Simulation summary

| Compound | Space group | Case | Theory | Remark | Result |
|---|---|---|---|---|---|
| rhombohedral ordered HgSe0.25Te0.75 | R-3m | - | HISS | - | calculated band gap 0.00 eV |
| tetragonal Sr2ScTaO6 | P4/mmm | - | LDA | - | ΔHf -3.57 eV per atom |
| tetragonal Li2HgS2 | I4/mmm | - | BEEF-vdW | without LO-TO splitting | ω_max(Γ) 345 cm^-1 |
| trigonal TiWVC3 | P3m1 | under biaxial strain of +0.5% in the (10-10) plane | PET-OMAD-S (machine-learned potential) | - | strain energy per atom 0.685 meV per atom; average of the two in-plane principal stresses (tension taken as positive) 2.365 GPa |
| trigonal GaB2NP2 | P3m1 | - | LDA | - | mean atomic volume 11.6 Å^3/atom |
| tetragonal CsRb2ReO4 | I-4 | under biaxial strain of +1.6% in the (001) plane | HSE06 | - | calculated band gap 3.32 eV |
| tetragonal IrIn6 | P4/mmm | +3% biaxial strain parallel to (110), zero out-of-plane strain | PET-MAD-S 1.6 (machine-learned potential) | without LO-TO splitting | ω_max(Γ) 152 cm^-1 |
| monoclinic K2SnSeTe | P21/m | - | r2SCAN | - | length of lattice vector a 9.202 Å; lattice parameter b 4.480 Å; c lattice constant 9.788 Å; volumetric mass density 3.400 g/cc; mean NN distance 2.942 Å; β angle of the conventional unit cell 102.4 degrees |
| monoclinic Pb2HgS3 | C2/m | - | HSE06 | - | calculated band gap 1.17 eV |
| GaAlB2P4 | Amm2 | - | HSE06 | - | calculated band gap 1.42 eV |
| orthorhombic ordered InTe0.5Se0.5 | Ima2 | - | HSE06 | - | average electron effective mass 0.40 mₑ |
| rhombohedral YAlH6 | R-3m | - | PBEsol | - | N(E) within ~0.2 eV of EF 0.070 states/eV per atom |